Simulation summary

amorphous Ta2O5 with 4.7 OH per nm², tetrakis(dimethylamido)hafnium adsorbed on a full inhibitor layer of aniline (bound by aniline + OH* → C6H6N* + H2O; 3.9 per nm²), less one molecule per cell,, 1.27 nm² cell / rev-vdW-DF2//r²SCAN+rVV10 (remark: not checked against measurements; one patch of a glass that a learned potential made; the slab has a lower form) / molecular adsorption energy, E(surface + molecule) − E(surface) − E(molecule) -0.67 eV
clean Mo(110), tricarbonyl(trimethylenemethane)ruthenium adsorbed on a full inhibitor layer of trimethoxy(propyl)silane (bound by Si(nPr)(OMe)3 → SiC5H13O2* + CH2O* + ½ H2; 2.0 per nm²), less one molecule per cell,, 1.54 nm² surface unit cell / rev-vdW-DF2//r²SCAN+rVV10 (remark: not checked against measurements; the adsorbed molecule has taken so much charge that it has all but reacted) / molecular adsorption energy, E(surface + molecule) − E(surface) − E(molecule) -4.87 eV
amorphous Si3N4 with 4.3×10¹⁴ cm⁻² NH2 and 4.3×10¹⁴ cm⁻² NH, dicarbonyl(cyclopentadienyl)(ethyl)ruthenium adsorbed on a full inhibitor layer of acetic acid (bound by AcOH + NH2* → C2H3O2* + NH3; 4.3 per nm²), 1.16 nm² surface unit cell / ωB97M-V//r²SCAN+rVV10 (remark: not checked against measurements; one patch of a glass that a learned potential made; the slab has a lower form) / molecular adsorption energy, E(surface + molecule) − E(surface) − E(molecule) -0.94 eV
a-Al2O3 (7.2 OH/nm²), MoO2Cl2 adsorbed on a full inhibitor layer of 1,2,4-triazole (bound by triazole + OH* → C2H2N3* + H2O; 2.7 per nm²), 1.11 nm² surface unit cell / r²SCAN+rVV10 (remark: not checked against measurements; one patch of a glass that a learned potential made; the slab has a lower form) / molecular adsorption energy, E(surface + molecule) − E(surface) − E(molecule) -1.37 eV
amorphous SiO2 with 4.1 OH per nm², octylphosphonic acid adsorbed, 2.90 nm² cell / ωB97M-V//r²SCAN+rVV10 (remark: not checked against measurements; one patch of a glass that a learned potential made; the slab has a lower form) / molecular adsorption energy, E(surface + molecule) − E(surface) − E(molecule) -1.79 eV
clean W(110), bis(2,4-dimethylpentadienyl)ruthenium adsorbed, 1.13 nm² surface unit cell / optB88-vdW//r²SCAN+rVV10 (remark: not checked against measurements; crowded by its periodic images; the adsorbed molecule has a nearly broken bond) / molecular adsorption energy, E(surface + molecule) − E(surface) − E(molecule) -4.15 eV
bare Ru(0001), HfCl4 adsorbed on a full inhibitor layer of C6H6 (bound by C6H6 → C6H6*; 2.5 per nm²), less one molecule per cell,, 1.57 nm² cell / rev-vdW-DF2//r²SCAN+rVV10 (remark: not checked against measurements; the inhibitors move aside, over an unknown barrier) / molecular adsorption energy, E(surface + molecule) − E(surface) − E(molecule) -2.31 eV
bare Cu(111), NH3 adsorbed on a full inhibitor layer of aniline (bound by aniline → C6H6N* + ½ H2; 5.4 per nm²), 1.48 nm² cell / RPBE//r²SCAN+rVV10 (remark: r2SCAN+rVV10 missed its lab check on layers' densities and losses; the reference surface relaxed to a lower form) / molecular adsorption energy, E(surface + molecule) − E(surface) − E(molecule) 0.88 eV
H-terminated Si(100)-(2×1), one H per surface dimer atom, (tert-butyl)phosphine adsorbed, 1.18 nm² surface unit cell / ωB97M-V//r²SCAN+rVV10 (remark: not checked against measurements) / molecular adsorption energy, E(surface + molecule) − E(surface) − E(molecule) -0.44 eV
clean (100) surface of TiN, MoCl5 adsorbed on a full inhibitor layer of CF3COOH (bound by CF3COOH → C2O2F3* + ½ H2; 5.6 per nm²), less one molecule per cell,, 1.78 nm² surface unit cell / rev-vdW-DF2//r²SCAN+rVV10 (remark: not checked against measurements) / molecular adsorption energy, E(surface + molecule) − E(surface) − E(molecule) -0.35 eV
amorphous HfO2 with 6.7 OH per nm², HfCl4 adsorbed on a full inhibitor layer of bis(dimethylamino)dimethylsilane (bound by SiMe2(NMe2)2 + H* → SiC4H12N* + C2H7N; 1.7 per nm²), 1.19 nm² cell / HSE06-D3(BJ)//r²SCAN+rVV10 (remark: not checked against measurements; includes a rearrangement of the surface; one patch of a glass that a learned potential made) / molecular adsorption energy, E(surface + molecule) − E(surface) − E(molecule) -2.45 eV
native cobalt oxide, modelled as wurtzite CoO(0001) with 5.7 bridging OH/nm², MoCl5 adsorbed on a full inhibitor layer of butanethiol (bound by BuSH + OH* → C4H9S* + H2O; 5.7 per nm²), 1.40 nm² surface unit cell / r²SCAN+rVV10 (remark: not checked against measurements) / molecular adsorption energy, E(surface + molecule) − E(surface) − E(molecule) -0.74 eV